Computed values

- Ge(100)-(2×1) with each dimer capped by two H, one per atom, plus 18.8 adsorbed O per nm², reaction H2O(g) → O(surface) + H2(g), periodic surface cell, 1.28 nm² in area: r2SCAN+rVV10 (remark: this method missed its lab check on metals; a rebuilt layer, which a real surface needn't reach) coverage-averaged reaction energy, 0 → this coverage -0.22 eV